monoclinic In2Ga2SbBi3 [Pm] ((001) biaxial strain, ε = -3.6%) was studied in PBEsol, where its longest Ga–neighbour distance in the first coordination sphere equals 2.983 Å and its (001) out-of-plane strain equals 5.001 %.

Within PBEsol, orthorhombic Ni3Zn3GaSb [Amm2] (at 8 GPa) is found to have a longest Ga–neighbour distance in the first coordination sphere of 2.775 Å and a ΔV/V_0 of -5.355 %.

orthorhombic GaB3N2As2 [Pmm2] (at 8 GPa) was studied in rev-vdW-DF2, where its longest Ga–neighbour distance in the first coordination sphere equals 1.803 Å and its ΔV/V_0 equals -12.43 %.

Within PBE, monoclinic Ga4B3P7 [Cm] (+1.5% strain applied along the [001] axis) is found to have a longest Ga–neighbour distance in the first coordination sphere of 2.425 Å and an average lateral strain of -0.226 %.

monoclinic In2GaAlO6 [Cm] ((100) biaxial strain, ε = +1%) was studied in PBE, where its longest Ga–neighbour distance in the first coordination sphere equals 2.215 Å and its (100) out-of-plane strain equals -0.989 %.

Within PBEsol, CoCuGaSb [Pmc21] (+1% biaxial strain in the (001) plane) is found to have a longest Ga–neighbour distance in the first coordination sphere of 2.595 Å and a (001) out-of-plane strain of -1.192 %.

orthorhombic ordered In0.5Ga0.5N [Pmn21] ((001) biaxial strain, ε = -1%) was studied in PBE, where its longest Ga–neighbour distance in the first coordination sphere equals 2.013 Å and its (001) out-of-plane strain equals 0.627 %.

Within PBEsol, monoclinic ordered Al1.5Ga0.5O3 [Cm] ((010) biaxial strain, ε = -4.5%) is found to have a longest Ga–neighbour distance in the first coordination sphere of 2.045 Å and a (010) out-of-plane strain of 2.928 %.

Within PBE, alpha-Ga (at 2 GPa) is found to have a longest Ga–neighbour distance in the first coordination sphere of 2.783 Å and a ΔV/V_0 of -3.724 %.

Within r2SCAN, InGaSTe [Fmmm] (at 2 GPa) (remark: doubtful: the k-mesh, or the interpolation on it, may be too coarse) is found to have a longest Ga–neighbour distance in the first coordination sphere of 3.894 Å and a ΔV/V_0 of -6.505 %.

Within r2SCAN, orthorhombic ordered In0.4Ga0.6As [Imm2] ((001) biaxial strain, ε = -0.8%) is found to have a longest Ga–neighbour distance in the first coordination sphere of 2.478 Å and a (001) out-of-plane strain of 0.730 %.

triclinic ScGaGeSiO7 [P1] ((001) biaxial strain, ε = -1%) was studied in r2SCAN, where its longest Ga–neighbour distance in the first coordination sphere equals 2.026 Å and its (001) out-of-plane strain equals 0.820 %.